1. surface made up of HO–Si–Si(O)–Cl dimers: VASP (PBE, half hole) O 1s shift -0.34 eV
2. H3CO-Si-O-Si(NH)-OH dimer structure at a strain of +1.5%: r2SCAN ΔSCF with a full core hole O 1s shift -0.05 eV, Si 2p shift of the left atom 1.57 eV, Si 2p shift of the right atom 1.69 eV